DFT results

PET-MAD-S 1.6+D3(BJ) (machine-learned potential) predicts that Bi2TeSe [P3m1] (-1.5% uniaxial strain along [1-100]) has a strain energy per atom of 0.930 meV per atom and a uniaxial stress (tension positive) of -0.608 GPa.

WC predicts that rock salt vanadium mononitride has a DOS near EF (about ±0.2 eV) of 0.820 states/eV per atom and a Fermi velocity averaged over the Fermi surface of 4.414 10⁵ m/s.

PBEsol predicts that GdScTe2 [R-3m] (remark: doubtful) has a DOS near EF (about ±0.2 eV) of 1.030 states/eV per atom and a near-EF spin polarization of -45.38 %.

r2SCAN gives a 2D slab of tungsten disulphide (WS2) (under an in-plane biaxial strain of +0.8%) a lowest optical phonon frequency at Γ (imaginary shown as negative) of 292.4 1/cm.